Computed values

Q: What does HSE06 hybrid DFT give for EuHBr [P4/nmm]?
A: The net moment is 2.33 μB per atom.

Q: What does r2SCAN meta-GGA give for Sn<sub>As</sub> (site 3 of 3) in As<sub>4</sub>CoNi<sub>3</sub>Y<sub>2</sub> [C222] (1/12 substitution)?
A: The substitution energy is 1.13 eV.